First-principles data

crystal & symmetry & case & functional & result \\
\hline
hexagonal Al2Hf6Pt & P-62m, no. 189 & [1-100] axis strained uniaxially by +0.8% & SevenNet-l3i5 (machine-learned potential) & strain-induced change in total energy 0.304 meV/atom; uniaxial stress (+ tensile, − compressive) 0.619 GPa \\
Mg3Hg2Te5 & I-4m2 & - & HSEsol & electron effective mass m* 0.13 m_0 \\
cubic BIr6Ti2 & Fm-3m, no. 225 & - & PET-OMat-S (machine-learned potential) & frequency of the lowest Γ-point optical mode (negative values denote imaginary frequencies) 82.64 1/cm \\
rhombohedral BaCa3Cu2Rh6 & R3m, no. 160 & - & r²SCAN & volume 18 Å3/atom \\
tetragonal Co4FeW3 & I4/mmm, no. 139 & lattice parameters set to Cr3FeCo4 values & GGA-PBEsol & mean NN distance 2.413 Å; average distance from the W site to its 12 nearest neighbors 2.462 Å \\
tetragonal AgGa2Sc2 & P4/mbm, no. 127 & - & SevenNet-l3i5 (machine-learned potential) & formation enthalpy -0.5 eV per atom \\
monoclinic CdCu2Se2SiTe2 & C2, no. 5 & [001] axis strained uniaxially by -3% & PET-OMAD-S (machine-learned potential) & strain-induced change in total energy 2.680 meV/atom; uniaxial stress (+ tensile, − compressive) -1.117 GPa \\
orthorhombic CsF5KMoO & Imm2, no. 44 & +2% isotropic strain within the (010) plane & SevenNet-l3i5 (machine-learned potential) & volume 22 Å3/atom \\